DFT results

| formula | space group | functional | calculated bandgap [eV] |
|---|---|---|---|
| LaSe2Tl | No. 166 | hybrid DFT (HSE06) | 2.20 |